Calculated properties

Compound & Symmetry & Case & Functional & Remark & Result \\
\hline
YCuSnS3 & Ama2 & - & SevenNet-l3i5 (machine-learned potential) & - & formation energy -1.05 eV/atom \\
wolframite-type ScTaO4 & P2/c & -2% uniaxial strain along [100] & DFT-r2SCAN & without LO-TO splitting & highest zone-center phonon 838 cm-1 \\
HfRuI6 & No. 162 & +0.75% biaxial strain in the (0001) plane & HSE06+D3 & without LO-TO splitting & highest zone-center phonon 208 cm-1 \\
Ag3Bi & No. 59 & - & DFT-r2SCAN & - & volume 20.6 Å³/atom \\